With TASK, we obtain for an As dangling bond (backed by one As, one Ga and one In) near the interface of Al2O3 on As-terminated In0.5Ga0.5As(001) (0.9 Å into the In0.5Ga0.5As from interface 1, the upper As-terminated (001) face of In0.5Ga0.5As against Al2O3) (remark: one site in one model; one charge is only metastable; the carrier is trapped on other atoms nearby; the same calculation in HSE06 failed its lab check on Si and SiC) a +1/0 trap level above the In0.5Ga0.5As valence band edge of -0.48 eV.